| Formula | Symmetry | Theory | Calculated band gap [eV] |
|---|---|---|---|
| Ra2MgPoO6 | #225 | HSE06 | 1.79 |